DFT results

At the PET-MAD-S 1.6 (machine-learned potential) level, cubic BaZrO3 [Pm-3m, no. 221] (+2% biaxial strain parallel to (111), zero out-of-plane strain) shows a total energy per atom referenced to zero strain of 12.81 meV/atom and a ⟨σ∥⟩ (tension positive) of 6.620 GPa.
According to DFT (PBE), InGa2PAs2 [P3m1, no. 156] (-3.6% uniaxial deformation along [1-100], cell otherwise fixed) has a total energy per atom referenced to zero strain of 11.21 meV/atom and a uniaxial stress (+ tensile, − compressive) of -4.199 GPa.
At the DFT (PBE) level, Pd3Cu [Cmmm, no. 65] (-1.6% isotropic strain within the (001) plane) (remark: doubtful) shows a total energy per atom referenced to zero strain of 6.276 meV/atom.
At the rigid-ion Morse (force field) level, Mg2Zn3O5 [Imm2, no. 44] (+1% isotropic strain within the (001) plane) shows a total energy per atom referenced to zero strain of 0.486 meV/atom and a ⟨σ∥⟩ (tension positive) of 0.636 GPa.
At the EAM (force field) level, Fe2Pt2PdNi3 [Pmm2, no. 25] (-4.5% uniaxial deformation along [001], cell otherwise fixed) shows a total energy per atom referenced to zero strain of 18.43 meV/atom and a uniaxial stress (+ tensile, − compressive) of -10.91 GPa.
According to PET-MAD-S 1.6 (machine-learned potential), In3GaO6 [R3] (+2.4% biaxial strain in the (11-20) plane) has a total energy per atom referenced to zero strain of 11.05 meV/atom and a ⟨σ∥⟩ (tension positive) of 6.033 GPa.
At the MACE-MPA-0 (machine-learned potential) level, In5AlP6 [P-4m2, no. 115] (-2.4% uniaxial deformation along [001]) shows a total energy per atom referenced to zero strain of 2.345 meV/atom and a uniaxial stress (+ tensile, − compressive) of -1.187 GPa.
At the PET-OMat-S (machine-learned potential) level, Ge2SbAuTe5 [P3m1, no. 156] (+2% biaxial strain parallel to (0001), zero out-of-plane strain) shows a total energy per atom referenced to zero strain of 6.614 meV/atom and a ⟨σ∥⟩ (tension positive) of 1.820 GPa.